First-principles data

optB88-vdW run on Zr₃Ti₄As₄ (Immm), arsenic-site germanium (8-fold site), x_Ge = 12.5% finished: D(E) averaged from about 0.4 eV below to about 0.4 eV above E_F = 0.757 states/eV per atom
HSE06 run on ScHf₂N₃ (P-3m1), hafnium-site zirconium, 1/8 substitution finished: D(E) averaged from about 0.4 eV below to about 0.4 eV above E_F = 0.226 states/eV per atom
rMS-RPBEl run on ordered Mg₃In₀.₅Al₀.₅ (P4/mmm) finished: D(E) averaged from about 0.4 eV below to about 0.4 eV above E_F = 0.417 states/eV per atom
vdW-DF-C09 run on NiAuSn₄ (P4/mmm), neutral tin-on-gold antisite defect, 24-site supercell finished: D(E) averaged from about 0.4 eV below to about 0.4 eV above E_F = 0.484 states/eV per atom
PBEsol run on Cu₂Al₃ (P-3m1), copper-site tin, 1/12 substitution finished: D(E) averaged from about 0.4 eV below to about 0.4 eV above E_F = 0.295 states/eV per atom
PBEsol run on La₂Pd₃IrSn₄ (P-4m2), neutral missing lanthanum atom, 30-site supercell finished: D(E) averaged from about 0.4 eV below to about 0.4 eV above E_F = 0.579 states/eV per atom
PBEsol run on BaSr₂Au₃In₉ (Fmm2) finished: D(E) averaged from about 0.4 eV below to about 0.4 eV above E_F = 0.404 states/eV per atom, excess enthalpy over a mechanical mixture of I4mm BaAuIn₃ and I4mm SrAuIn₃ = 2.092 meV atom⁻¹
r²SCAN run on In₃GaS₄Te₂ (Cm), neutral missing indium atom (site 3 of 3), 30-site supercell (remark: doubtful: a missing or small moment may come from starting with too little spin, or none) finished: D(E) averaged from about 0.4 eV below to about 0.4 eV above E_F = 0.159 states/eV per atom